Calculated properties

According to rev-vdW-DF2//r²SCAN+rVV10, the reaction O-H* + MoOF4 → O-MoOF3* + HF at a full inhibitor layer of acetic acid (bound by AcOH + OH* → C2H3O2* + H2O; 3.4 per nm²) on amorphous SiO2 with 4.1 OH/nm² (1.45 nm² periodic slab model) (remark: not checked against measurements; one patch of a glass that a learned potential made; the slab has a lower form) has an ETS relative to the separated reactants of 0.96 eV, an activation energy Ea referenced to the adsorbed state of 1.83 eV, a TS energy on the inhibited surface relative to that on the uninhibited surface, each at its best site of 1.40 eV, a reaction energy to the adsorbed products, relative to the separated reactants of 0.02 eV and an E(separated products) − E(separated reactants) of 0.25 eV.